- tetragonal CaMg5N2Bi2 in I4/mmm: GGA-PBEsol bulk elastic modulus 74 GPa
- rhombohedral Tl4CdSb4Te in R3m, cell parameters taken from CdTl4Sb4Se: PET-MAD-S 1.6 (machine-learned potential) (remark: without LO-TO splitting) highest-frequency Γ mode without LO–TO splitting 171 cm⁻¹
- AlBN2 in P-4m2, -0.75% biaxial strain in the (110) plane: GGA-PBEsol (remark: without LO-TO splitting) highest-frequency Γ mode without LO–TO splitting 945 cm⁻¹
- rhombohedral ordered Sn0.25Ge0.75 in R3m, (0001) biaxial strain, ε = +1.5%: HSEsol calculated energy band gap 0.00 eV
- tetragonal ZnAg2Sc3 in P4/mmm, cell parameters taken from Sc3Ni2Zn: MS-PBEl DOS within ~0.2 eV of EF 0.664 states/eV per atom
- tetragonal Al2Cu2Ag2ZrHf in P-4m2, cell parameters taken from HfZrPd2Cu2Al2: rev-vdW-DF2 calculated energy band gap 0.00 eV
- dry ice (CO2), at p = 6 GPa: GLLB-SC calculated energy band gap 11.30 eV
- orthorhombic Nb2CSi in Imm2: r²SCAN (remark: doubtful: the cells may differ in a second way, such as a distortion that only some of them made, so their differences needn't come from the stated change) EPC constant λ 0.216, electron mean free path λ (300 K) 7.426 nm
- Mg2Zn3CdS2Se4 in P1: r2SCAN+SOC (remark: doubtful: it includes the strain energy of another functional's geometry) formation energy per atom -1.08 eV atom⁻¹
- NbWSSe3 in P3m1, at 8 GPa: rVV10 (remark: without LO-TO splitting) highest-frequency Γ mode without LO–TO splitting 400 cm⁻¹
- orthorhombic PtPdW in Cmcm, cell parameters taken from WPdNi: GGA-PBEsol DOS within ~0.2 eV of EF 0.549 states/eV per atom
- rhombohedral ordered Mg0.5Zn0.5Se in R3m, (0001) biaxial strain, ε = +1.5%: SOGGA11-X calculated energy band gap 4.36 eV
- rhombohedral TaO in R-3m, cell parameters taken from VO: HSE calculated energy band gap 0.00 eV
- orthorhombic NiMnO2 in Cmmm: MN15-L (remark: doubtful) DOS within ~0.2 eV of EF 0.407 states/eV per atom, spin polarisation near the Fermi level -34.27 %, maximum site-projected spin moment 4.519 μ_B
- tetragonal InCuMg2S4 in I-42m: r2SCAN+D3(BJ)-ATM (remark: doubtful) harmonic mean of the directional hole effective masses 0.809 m_0
- CuGaI4 in I-4, at 1.5 GPa: HSE (remark: without LO-TO splitting) highest-frequency Γ mode without LO–TO splitting 222 cm⁻¹
- hexagonal HgCdRb2Sb2 in P-6m2: GGA-PBEsol bulk elastic modulus 23 GPa
- tetragonal Al2InP3 in I-4m2: DD-r2SCANH calculated direct band gap 2.709 eV
- rhombohedral Zn4BeS2Se3 in R3m: SG4 volume 20.0 Å^3/atom
- tetragonal GaCd2CuSe4 in I-42m: HISS+SOC volume 25.1 Å^3/atom
- monoclinic CdAg2GeS3Se in Cm: GGA-PBEsol calculated direct band gap 0.248 eV
- vacancy-ordered double perovskite PtCs2Br6: GGA-PBEsol volume 33.3 Å^3/atom
- rhombohedral PbZrCaSrO6 in R3: GGA-PBEsol θD from elastic constants 435.6 K
- hexagonal Co3N in P6322, under uniaxial strain of +1.5% in the [0001] direction: HSE (remark: doubtful: the cell isn't fully relaxed) volume 11.2 Å^3/atom
- hexagonal Ag2Cs2SeTe in P-6m2: HISS volume 35.3 Å^3/atom
- Li2InAlSeS3 in P1, +0.8% biaxial strain in the (001) plane: PET-MAD-S 1.6 (machine-learned potential) strain-induced change in total energy 0.383 meV/atom, average of the two in-plane principal stresses (tension taken as positive) 0.343 GPa
- tetragonal CuCsC2 in P42/mmc, under uniaxial strain of +1.5% in the [110] direction: r2SCAN+D3(BJ) volume 27.4 Å^3/atom
- orthorhombic CuNiRuTa in Pmmm, (001) biaxial strain, ε = -2.4%: r²SCAN (remark: without LO-TO splitting) highest-frequency Γ mode without LO–TO splitting 263 cm⁻¹
- tetragonal ZnLiKTe2 in I-4m2: r²SCAN (remark: doubtful) harmonic mean of the directional hole effective masses 0.700 m_0
- cubic IrGe in P213: rSCAN DOS within ~0.2 eV of EF 0.170 states/eV per atom
- VRuCuZn in F-43m: r²SCAN volume 13.0 Å^3/atom
- cubic PtHfBa2O6 in Fm-3m: GGA-PBEsol Poisson's ratio (Hill) 0.268, polycrystalline longitudinal sound velocity 5.849 km s⁻¹, isotropic aggregate VS 3.292 km s⁻¹, θD from elastic constants 458.8 K